Ba4As2Cl (space group R-3m) | r²SCAN+rVV10 | nearest neighbours (Ba–As): 3.23 Å | nearest neighbours (Ba–Cl): 3.37 Å
Zr3RhZn2 (space group P4/mmm) | r2SCAN meta-GGA | nearest neighbours (Zr–Rh): 2.84 Å | nearest neighbours (Zr–Zn): 2.88 Å
Ti4AgAl5 (space group P4/mmm) | r2SCAN meta-GGA | nearest neighbours (Ti–Al): 2.79 Å | nearest neighbours (Ag–Ag): 2.84 Å | nearest neighbours (Al–Al): 2.84 Å
Mn6Fe7 (space group R-3m) | r2SCAN meta-GGA | nearest neighbours (Fe–Fe): 2.34 Å | nearest neighbours (Mn–Mn): 2.40 Å | nearest neighbours (Mn–Fe): 2.62 Å